sodium calcium selenide Na₂CaSe₂ [No. 72]; mBJ (remark: doubtful); reciprocal of the direction-averaged inverse hole effective mass: 1.465 m_0
HORb [No. 11], ε_biax = +1.5% in the (010) plane; PET-OMAD-S (machine-learned potential); volume: 16.9 Å^3/atom